Cs₂AgVS₄(010) slab in Fddd, 13.9 Å thick layer
functional: LDA
remark: doubtful: it includes the strain energy of another functional's geometry
surface energy per unit area: 0.25 J m-2

Y₂MnAsO₈(100) slab in I-4m2, 3.5 Å thick layer
functional: r²SCAN
magnetization M: 0.17 μ_B/atom